DFT results

compound & space group & case & functional & result \\
\hline
Pt$_{2}$Se$_{3}$ (platinum selenide) & R-3m, No. 166 & (0001) facet & r²SCAN & meta-GGA (r2SCAN) adsorption energy for *O 2.519 eV; OOH adsorption energy (r2SCAN) 5.16 eV; difference in adsorption energy (O minus OOH) at the r2SCAN level -2.64 eV \\
MnCo$_{5}$ intermetallic & P-62m, No. 189 & (0001) facet & r²SCAN & meta-GGA (r2SCAN) adsorption energy for *O -0.53 eV \\
Fe$_{3}$Ni$_{3}$B$_{2}$ (iron nickel boride) & P2$_{1}$, No. 4 & (10-3) facet, slab: large & r²SCAN & meta-GGA (r2SCAN) adsorption energy for *O -1.044 eV \\
Pt5PbSi & P4/mmm & (112) surface, slab: large & r²SCAN & meta-GGA (r2SCAN) adsorption energy for *O 0.14 eV \\
Pd$_{3}$Se$_{4}$ (palladium selenide) & Fd-3m, No. 227 & (111) facet, slab: large & r²SCAN & meta-GGA (r2SCAN) adsorption energy for *O 1.91 eV \\